| Formula | Case | Theory | Remark | ¹⁷O QCC (C_Q) [MHz] | Quadrupole asymmetry parameter η |
|---|---|---|---|---|---|
| amorphous InGaZnO4 | O atom (bonded to 2 In and 1 Zn; 2.91 Å from the defect) at an O vacancy (charge 0; the missing O was bonded to 2 In, 1 Ga and 1 Zn; nearest metals In at 1.8 Å, Zn at 1.9 Å, Ga at 2.2 Å, In at 2.7 Å and Zn at 3.2 Å) | r²SCAN | such values missed their lab check; a learned potential made the glass | 5.32 | 0.62 |